DFT results

LAK ΔSCF on r2SCAN geometries run on amorphous multicomponent oxide with In, Ga and Zn cations in a mole ratio of 5:1:3, In atom (neighbours O at 2.05, 2.12 and 2.16 Å; H at 1.71 and 2.39 Å; nearest metal Zn at 2.99 Å; 1.71 Å from the defect) at an O vacancy holding two H (charge 0; as two H on metals; the missing O was bonded to 3 In and 1 Ga; nearest metals Ga at 1.9 Å, In at 2.3 Å, In at 2.3 Å, In at 2.4 Å and In at 3.5 Å) (remark: not checked against measurements; a learned potential made the glass) finished: In 3d binding energy relative to the average for indium in the defect-free film = 0.28 eV
r2SCAN ΔSCF run on amorphous InGaZnO4 of low density (4.75 g/cm³), In atom (with a share of the trapped electrons; neighbours O at 2.13 and 2.42 Å; nearest metal Zn at 3.34 Å; 2.55 Å from the defect) at interstitial H (charge -1; as a hydroxyl; nearest metals Zn at 2.4 Å, In at 2.6 Å, In at 2.6 Å, In at 2.9 Å and Zn at 3.2 Å) (remark: not checked against measurements; a learned potential made the glass; it may ionize in a larger cell; metals trap two of the electrons, and in HSE06 such forms are almost never as stable as charge +1; without the cell's charged background, about 0.2 eV higher per unit of positive charge) finished: In 3d binding energy relative to the average for indium in the defect-free film = -0.56 eV
LAK ΔSCF on r2SCAN geometries run on amorphous oxide of In and Ga in the atomic ratio 1:1, In atom (with a share of the trapped electrons; neighbours O at 2.13, 2.14, 2.16, 2.31 and 2.61 Å; nearest metal In at 2.96 Å; 3.09 Å from the defect) at interstitial H (charge -1; as a hydroxyl; nearest metals In at 2.4 Å, In at 2.5 Å, Ga at 2.8 Å, In at 2.9 Å and In at 3.0 Å) (remark: not checked against measurements; a learned potential made the glass; it may ionize in a larger cell; metals trap two of the electrons, and in HSE06 such forms are almost never as stable as charge +1; includes a lasting rearrangement of the glass; without the cell's charged background, about 0.2 eV higher per unit of positive charge) finished: In 3d binding energy relative to the average for indium in the defect-free film = -0.67 eV
r2SCAN ΔSCF run on amorphous In-Ga-Zn oxide (In:Ga:Zn = 2:1:1), In atom (neighbours O at 2.08, 2.14, 2.19, 2.19, 2.22 and 2.38 Å; nearest metal Zn at 3.18 Å), defect-free, quenched sample 1 (remark: not checked against measurements; a learned potential made the glass) finished: In 3d binding energy relative to the average for indium in the defect-free film = -0.25 eV
LAK ΔSCF on r2SCAN geometries run on amorphous In-Ga-Zn oxide (In:Ga:Zn = 3:1:2), In atom (with a share of the trapped electrons; neighbours O at 2.05, 2.18, 2.23 and 2.25 Å; nearest metal In at 2.88 Å; 5.35 Å from the defect) at interstitial H (charge -1; as a hydroxyl; nearest metals Zn at 2.3 Å, Zn at 2.5 Å, In at 2.8 Å, In at 2.8 Å and Zn at 2.9 Å) (remark: not checked against measurements; a learned potential made the glass; it may ionize in a larger cell; metals trap two of the electrons, and in HSE06 such forms are almost never as stable as charge +1; without the cell's charged background, about 0.2 eV higher per unit of positive charge) finished: In 3d binding energy relative to the average for indium in the defect-free film = -0.82 eV
r2SCAN ΔSCF run on bixbyite In2O3 in Ia-3, zirconium dopant on an indium site (Zr_In), charge +1, on the In site with 6 O at 2.13 to 2.23 Å, atom: In with 6 O at 2.16 to 2.24 Å, 3.4 Å from the defect (remark: such values missed their lab check, which had only other elements) finished: indium 3d core-electron binding energy minus its value at the same site in the defect-free lattice = 0.44 eV, In 3d core-level shift with respect to the site-averaged pristine bulk value = 0.40 eV, In 3d initial-state CLS vs. the equivalent site in defect-free bulk = 0.44 eV, final-state contribution to the In 3d core-level shift relative to the same site in the perfect crystal = 0.00 eV
HSE06 ΔSCF on r2SCAN geometries run on amorphous In-Ga-Zn oxide (In:Ga:Zn = 4:2:3), In atom (neighbours O at 2.12, 2.14, 2.21, 2.28 and 2.37 Å; H at 1.82 Å; nearest metal Zn at 3.06 Å; 1.82 Å from the defect) at interstitial H (charge -1; as H on metal; nearest metals In at 1.8 Å, In at 2.0 Å, Ga at 2.1 Å, In at 2.6 Å and In at 3.5 Å) (remark: not checked against measurements; a learned potential made the glass; usually not the lowest form at this charge; without the cell's charged background, about 0.2 eV higher per unit of positive charge) finished: In 3d binding energy relative to the average for indium in the defect-free film = -0.24 eV
r2SCAN ΔSCF run on amorphous multicomponent oxide with In, Ga and Zn cations in a mole ratio of 4:1:1, In atom (neighbours O at 2.00, 2.06, 2.14, 2.16 and 2.40 Å; nearest metal In at 3.04 Å; 2.34 Å from the defect) at an O vacancy (charge +2; the missing O was bonded to 1 In, 1 Ga and 2 Zn; nearest metals In at 2.3 Å, Zn at 2.4 Å, Zn at 2.5 Å, Ga at 3.1 Å and Zn at 3.2 Å) (remark: not checked against measurements; a learned potential made the glass; includes a lasting rearrangement of the glass; without the cell's charged background, about 0.2 eV higher per unit of positive charge) finished: In 3d binding energy relative to the average for indium in the defect-free film = 0.17 eV
HSE06 ΔSCF run on a-Al2O3-coated a-InGaZnO4, In atom (bonded to 2 O at 2.15 to 2.18 Å and 1 Al at 2.68 Å; 1.3 Å from the defect's centre; 1.1 Å into the amorphous Al2O3 from the interface) at an O vacancy (charge 0; 2.0 Å into the amorphous Al2O3 from the interface) in a stack (remark: atoms' shifts narrowly missed their lab check; one small model of the interface; includes a wider rearrangement of the stack; the band offset between the layers probably has the wrong sign; not converged with the cell's size) finished: In 3d BE shift (reference: mean peak position inside the amorphous InGaZnO4, defect absent) = 0.14 eV
r2SCAN ΔSCF on HSE06 geometries run on a-SiO2-coated a-InGaZnO4, In atom (bonded to 4 O at 1.95 to 2.19 Å; 3.0 Å from the defect's centre; 0.4 Å into the amorphous SiO2 from the interface) at an O vacancy with added F (charge +1; 1.3 Å into the amorphous InGaZnO4 from the interface) in a stack (remark: atoms' shifts narrowly missed their lab check; one small model of the interface; includes a wider rearrangement of the stack) finished: In 3d binding energy shift with respect to the same atom without the defect = 0.88 eV
HSE06 ΔSCF on r2SCAN geometries run on amorphous oxide of In and Zn in the atomic ratio 1:5, In atom (neighbours O at 2.08, 2.10, 2.14, 2.16 and 2.25 Å; nearest metal In at 3.16 Å; 2.79 Å from the defect) at interstitial H (charge +1; as a hydroxyl; nearest metals Zn at 2.4 Å, In at 2.8 Å, Zn at 2.8 Å, Zn at 2.8 Å and In at 2.9 Å) (remark: not checked against measurements; a learned potential made the glass; includes a lasting rearrangement of the glass; without the cell's charged background, about 0.2 eV higher per unit of positive charge) finished: In 3d binding energy relative to the average for indium in the defect-free film = -0.02 eV
LAK ΔSCF on r2SCAN geometries run on amorphous multicomponent oxide with In, Ga and Zn cations in a mole ratio of 2:1:2, metal atom (of those within 4 Å) whose 1s level changes most at an O vacancy (charge +2) (remark: not checked against measurements; a learned potential made the glass; without the cell's charged background, about 0.2 eV higher per unit of positive charge; some sites include a lasting rearrangement of the glass) finished: In 3d binding energy minus its mean value in the defect-free film (averaged over 9 In sites) = 0.53 eV, minimum In 3d core-level binding-energy shift over 9 In sites (relative to the In mean in the defect-free film) = 0.13 eV, In 3d chemical shift with respect to the average In 3d binding energy in the defect-free film, highest of 9 sites where that atom is indium = 0.84 eV, mean In 3d binding energy of the 3 sites bound to 4 O minus that of all In atoms in the defect-free film = 0.53 eV, mean In 3d binding energy of the 4 sites bound to 5 O minus that of all In atoms in the defect-free film = 0.49 eV, Zn 2p binding energy minus its mean value in the defect-free film (averaged over 5 Zn sites) = -0.04 eV
LAK ΔSCF on r2SCAN geometries run on amorphous multicomponent oxide with In, Ga and Zn cations in a mole ratio of 2:1:3, In atom (neighbours O at 2.12, 2.17, 2.18, 2.19, 2.31, 2.31 and 2.52 Å; nearest metal Zn at 2.94 Å), sample 1, generated by quenching, no defect introduced (remark: not checked against measurements; a learned potential made the glass) finished: In 3d binding energy relative to the average for indium in the defect-free film = -0.23 eV
LAK ΔSCF on r2SCAN geometries run on amorphous In-Ga-Zn oxide (In:Ga:Zn = 1:1:4), In atom (neighbours O at 2.15, 2.18, 2.19, 2.26 and 2.43 Å; H at 1.77 Å; nearest metal Zn at 3.10 Å; 1.77 Å from the defect) at interstitial H (charge -1; as H on metal; nearest metals In at 1.8 Å, Ga at 2.4 Å, Zn at 2.6 Å, Zn at 2.7 Å and Ga at 3.3 Å) (remark: not checked against measurements; a learned potential made the glass; usually not the lowest form at this charge; without the cell's charged background, about 0.2 eV higher per unit of positive charge) finished: In 3d binding energy relative to the average for indium in the defect-free film = -0.24 eV